Simulation summary

Sc₂TiPd₃ (space group Cmmm) / r2SCAN / formation energy -0.8 eV/atom
BeZnI₃Br (space group P1) / r2SCAN+D3(BJ) / formation energy -1.0 eV/atom
potassium lutetium sulfide (space group R3̄m) / HSE06 / formation energy -2.0 eV/atom
MgAs2O6 (space group P-31m) / TPSS / formation energy -1.6 eV/atom
InGa2AlSb4 (space group I-4) / LDA / formation energy -0.1 eV/atom
ScLiGaAl (space group Pmmm) / HSE06 / formation energy -0.4 eV/atom
Hf₃S₅Te (space group R3) / rVV10 / formation energy -1.5 eV/atom
CsSrIrH₆ (space group F4̄3m) / RPA@r2SCAN / formation energy -0.4 eV/atom
MgLa₂ (space group I4/mmm) / r2SCAN / formation energy -0.1 eV/atom
CoNiAl₂ (space group Cm) / PBEsol / formation energy -0.5 eV/atom
WMo₅Al₂ (space group P4̄m2) / rev-vdW-DF2 (remark: doubtful: it includes the strain energy of another functional's geometry) / formation energy -0.2 eV/atom
LaCuGe₂ (space group R3̄m) / HSE06 / formation energy -0.5 eV/atom
Zr2WN (space group P63/mmc) / r2SCAN / formation energy -0.7 eV/atom
Mg₃CdTe₃S (space group R3m) / PBEsol / formation energy -0.8 eV/atom
NaTlI₂ (space group R3m) / r2SCAN+SOC / formation energy -1.1 eV/atom
MgCaZn₃Te₅ (space group Imm2) / PBEsol / formation energy -0.6 eV/atom